First-principles data

Crystal; Space group; Method; Remark; Highest optical phonon frequency at Γ [cm^-1]
cubic Ba2Si; Fm-3m; SevenNet-l3i5 (machine-learned potential); without LO-TO splitting; 71